Q: What does MACE-MPA-0+D3(BJ) (machine-learned potential) give for trigonal MgZnSe₂ (space group P3m1) (P3m1 chemical order, 25% hetero-pairs)?
A: The cell volume per atom is 24.5 Å^3/atom.

Task: estimate the EAM (force field) result for L10 titanium aluminide.
Answer: bulk modulus 70 GPa
In the lab, TiAl (γ, P4/mmm) shows a bulk modulus of 110 GPa (298 K).

Q: What does DFT (LDA) give for trigonal Ti₂Sn₂S₇Se (space group P3m1)?
A: The cell volume per atom is 20.2 Å^3/atom.

Task: estimate the PET-OMAD-S (machine-learned potential) result for triclinic Si₅Ge₇P₁₆ (space group P1).
Answer: lowest optical-branch frequency at the BZ center (negative for an imaginary mode) 51.15 cm-1